Within r2SCAN+SOC, HfN2Nb (No. 187) (SL with (m, n) = (1, 1)) (remark: doubtful: it includes the strain energy of another functional's geometry) is found to have a formation energy of -1.61 eV/atom.
Within r2SCAN, Br4Li2Sr (No. 12) is found to have an electron effective mass of 0.38 m_e.
Within PBEsol+D3(BJ), Cs3F4Tl (No. 160) (remark: without LO-TO splitting) is found to have a highest zone-center phonon of 212 cm-1.
IrRu3 (No. 194) was studied in PET-OMat-S (machine-learned potential), where its volume equals 13.9 Å³/atom.
Ag8AuCu3 (No. 12) was studied in r2SCAN, where its volume equals 15.9 Å³/atom.
TiAs2O6Cl2 (P-3) was studied in HSE06+D3(BJ), where its formation energy equals -1.63 eV/atom.
Within r2SCAN, CoHfP2Ru (No. 119) is found to have a density of states within about 0.2 eV of the Fermi level of 0.400 states/eV per atom, a Drude plasma energy (mean over directions) of 4.671 eV, a Drude plasma energy (in the basal plane) of 3.975 eV, a Drude plasma energy (along c) of 5.820 eV, a resistivity times mean free path, ρλ (mean over directions) of 12.71 10⁻¹⁶ Ω m² and a resistivity times mean free path, ρλ (in the basal plane) of 16.65 10⁻¹⁶ Ω m².
Within PBEsol, O2Sc2Te (No. 164) is found to have a formation energy of -2.78 eV/atom.
Within r2SCAN, CSi3 (No. 160) (remark: doubtful: the k-mesh, or the interpolation on it, may be too coarse) is found to have a resistivity times mean free path, ρλ (in the basal plane) of 24.21 10⁻¹⁶ Ω m² and a resistivity times mean free path, ρλ (along c) of 40.15 10⁻¹⁶ Ω m².
Within r2SCAN, LiO6ScSn2 (No. 146) (with the lattice vectors of LiAlSn2O6) is found to have a lowest optical phonon at the zone centre (negative if imaginary) of 190.8 cm⁻¹, a mean electronic relative permittivity of 3.952, a long-wavelength refractive index (mean over directions) of 1.988 and a birefringence (extraordinary less ordinary index) of -0.033.
As2AuCs4Cu (No. 12) (pressure: 4 GPa) was studied in PBEsol+D3, where its calculated smallest direct gap equals 0.765 eV.
Within HSE06, AsGa3P2 (No. 119) (with the lattice vectors of Al3P2As) is found to have a calculated band gap of 2.17 eV.
Within PBEsol+SOC, Pd2ReTi3 (No. 123) is found to have a calculated band gap of 0.00 eV.
Within MACE-MPA-0 (machine-learned potential), Sn2PbSi (I-42d) (-2% uniaxial strain along [110]) is found to have an energy relative to the unstrained cell of 0.922 meV/atom and a uniaxial stress, positive in tension of -0.450 GPa.
Within PBEsol, orthorhombic CuO2Sr (+2.4% [010]/[001] shear strain) is found to have a density of states within about 0.2 eV of the Fermi level of 0.169 states/eV per atom, an energy relative to the unstrained cell of 1.865 meV/atom and a shear stress of 1.774 GPa.
Within r2SCAN, Y4P3Sb (Cmmm) (remark: without LO-TO splitting) is found to have a highest zone-center phonon of 296 cm-1.
Li4RaSb2 (No. 166) (under biaxial strain of -0.5% in the (0001) plane) was studied in HSEsol, where its volume equals 24.6 Å³/atom.
NbMoCu6 (P4/mmm) was studied in MACE-MPA-0 (machine-learned potential), where its formation energy equals 0.24 eV/atom.
Within PBEsol, Bi3CsMg4 (No. 123) is found to have an electron effective mass of 0.33 m_e.
Within r2SCAN, Sc4OSe3 (Cmmm) (on the lattice of Sc4CSe3) is found to have a mean distance to the nearest neighbour of 2.475 Å and a mean distance from the O site to its 6 nearest neighbours of 2.357 Å.
CsCu2BiCl6 (R-3) (-3% uniaxial strain along [0001]) was studied in LDA, where its volume equals 30.4 Å³/atom.
Within r2SCAN, KSbSr (No. 216) is found to have a formation energy of -0.92 eV/atom.
Within GAM, MgPdCuGa (F-43m) is found to have a formation energy of -0.48 eV/atom.
zinc-blende BeS (No. 216) (under biaxial strain of -1% in the (111) plane) was studied in QSGW, where its calculated band gap equals 4.91 eV. Experiment gives unstrained BeS (F-43m) a band gap of 5.5 eV.
Within r2SCAN, Be2CdHgTe4 (No. 156) is found to have a volume of 28.7 Å³/atom.
Within HSE06, MoV2TaC4 (R3m) is found to have a volume of 9.7 Å³/atom.
BC3Hf3 (No. 123) was studied in r2SCAN, where its density of states within about 0.2 eV of the Fermi level equals 0.167 states/eV per atom.
Ag2Ga2SSeTe2 (No. 5) (under biaxial strain of +1% in the (001) plane) was studied in HSE06, where its calculated band gap equals 1.36 eV.
AuNb6Rh (No. 200) was studied in rSCAN, where its calculated band gap equals 0.00 eV.
Within r2SCAN, Co2NiPt (No. 139) is found to have a formation energy of -0.11 eV/atom.
ordered Sn0.75Ge0.25Se (No. 6) (uniaxial strain ε = -0.75% along [010]) was studied in HSE06, where its calculated band gap equals 0.89 eV.
Ir3NiRu2Sc6 (No. 12) (uniaxial strain ε = +2% along [010]) was studied in PBEsol (remark: without LO-TO splitting), where its highest zone-center phonon equals 287 cm-1.